DFT results

* CuIn5Se8 (space group P-42m): r2SCAN+rVV10 E above hull 1 meV/atom, cohesive energy Ec 3.42 eV/atom, theoretical density 5.48 g cm⁻³